Ta(NMe2)5 adsorbed on bare Rh(111), molecular adsorption, coverage 1.01 nm⁻² by vdW-DF2 (remark: at best metastable, as a reacted form is lower in r2SCAN+rVV10) → shortest interfacial Ta-Rh bond, adsorbate Ta to substrate Rh 2.85 Å